Simulation summary

a mean-field microkinetic model on rev-vdW-DF2 (worse than guessing on published processes) gives thermal atomic layer deposition of Ir on Ir(211) from Ir(CH$_2$CHCH$_2$)(CO)$_3$ and O$_3$, with Ir(CH$_2$CHCH$_2$)(CO)$_3$ dosed first (doses: 10 Pa for 2 s then 100 Pa for 10 s, with 5 s purges) (remark: this model missed its lab check; every site acts as a step edge in the model; the precursor already loosens a ligand as it lands; the model has no sink for the precursor's carbon, so any that stays limits growth; crowding rests on a rough rule; saturation is unsure, as dense layers rebuild the surface; unlimited, CVD-like growth from an endless supply of gas, with solid C favoured; the outcome rests on a by-product's vapour pressure, which is very unsure) a net Ir growth per cycle (400 °C) of 180 atoms/nm².